Simulation summary

Q: What does PBEsol on HSE06 geometries give for a carbon substitutional on oxygen in HfO₂ (hafnium oxide) (Pca2₁, No. 29) (charge +3, spin 1/2, on the O site with 4 Hf at a mean 2.18 Å, about C1 symmetry, nucleus: Hf with 6 O at 2.05 to 2.18 Å and 1 C at 2.35 Å, 2.35 Å from the atom with the most spin) (remark: the electron may be partly the host's own; the isotropic part lacks core polarization)?
A: The ¹⁷⁷Hf isotropic hyperfine parameter a_iso is 6.39 MHz and the ¹⁷⁷Hf anisotropic hyperfine parameter b (A∥ = a + 2b) is 4.10 MHz.

Task: estimate the r²SCAN on HSE06 geometries result for a nitrogen substitutional on oxygen in zircon-type HfSiO₄ (charge 0, spin 1/2, about Cs symmetry, nucleus: Hf with 7 O at 2.10 to 2.29 Å and 1 N at 2.16 Å, 2.16 Å from the atom with the most spin) (remark: the isotropic part lacks core polarization).
Answer: ¹⁷⁷Hf isotropic hyperfine parameter a_iso -26.1 MHz and ¹⁷⁷Hf anisotropic hyperfine parameter b (A∥ = a + 2b) -1.26 MHz

Q: What does DFT-HSE06 give for La on Zr's site in HfZrO4 (Pc) (polar orthorhombic phase, Hf and Zr in alternate (001) planes, charge +1, spin 1, about C1 symmetry, nucleus: Hf with 7 O at 2.02 to 2.27 Å, 7.73 Å from the atom with the most spin) (remark: a lower, rearranged state exists; the defect's images may have set the spin's place; the isotropic part lacks core polarization)?
A: The ¹⁷⁷Hf isotropic hyperfine parameter a_iso is 7.89 MHz and the ¹⁷⁷Hf anisotropic hyperfine parameter b (A∥ = a + 2b) is 2.50 MHz.